First-principles data

| crystal | space group | method | volume [Å³/atom] |
|---|---|---|---|
| CuBe2CoO4 | P63/mmc | r2SCAN+U | 8.3 |